## GaAl4Sb5 (I-4), neutral Sb vacancy (next to 3 Al and 1 Ga), 30-atom cell, from the pure elements
GGA-PBEsol results
E_form: 3.29 eV

## ordered Hf0.75Ti0.25SSe (P-3m1, trigonal), neutral titanium interstitial, vs. pure elements, 36 atoms/cell
HSE06+D3(BJ) results
remark: doubtful: it includes the strain energy of another functional's geometry
E_form: -0.93 eV

## Ti6Ga2O (Fm-3m), neutral Ga vacancy, 36-atom cell, from the pure elements
MACE-MPA-0 (machine-learned potential) results
E_form: 3.52 eV

## IrRhNiAl3 (P3m1, trigonal), neutral missing iridium atom, vs. pure elements, 36 atoms/cell
r²SCAN results
E_form: 1.65 eV

## Zr6NO (R-3, rhombohedral), neutral missing zirconium atom, vs. pure elements, 32 atoms/cell
HSE06 results
remark: doubtful: it includes the strain energy of another functional's geometry
E_form: 3.78 eV

## LaPtGe2 (P2_1/m, monoclinic), neutral missing lanthanum atom, vs. pure elements, 32 atoms/cell
MACE-MPA-0 (machine-learned potential) results
E_form: 4.05 eV

## ordered Cs0.5Na0.5MgSb (P4mm, tetragonal), neutral missing antimony atom (site 2 of 2), vs. pure elements, 24 atoms/cell
HSE06 results
remark: doubtful: it includes the strain energy of another functional's geometry
E_form: 3.17 eV

## SnHf2MoS8 (C2/m), neutral Li interstitial, 24-atom cell, from the pure elements
PET-OMat-S (machine-learned potential) results
E_form: -2.34 eV

## MgY2Sn9 (P4/mmm, tetragonal), neutral oxygen interstitial defect, vs. pure elements, 24 atoms/cell
GGA-PBEsol results
E_form: -2.31 eV

## LaYGaAl (F-43m, cubic), neutral missing aluminum atom, vs. pure elements, 32 atoms/cell
GGA-PBEsol results
remark: doubtful
E_form: 1.14 eV

## Cs2CaH4 (I4/mmm, tetragonal), neutral missing hydrogen atom (1-fold site), vs. pure elements, 35 atoms/cell
HSE06 results
remark: doubtful: it includes the strain energy of another functional's geometry
E_form: 1.09 eV

## Ca2Ru3CoGe4 (P-4m2, tetragonal), neutral cobalt-on-ruthenium antisite (site 2 of 3), vs. pure elements, 30 atoms/cell
HSE06 results
remark: doubtful: it includes the strain energy of another functional's geometry
E_form: 0.78 eV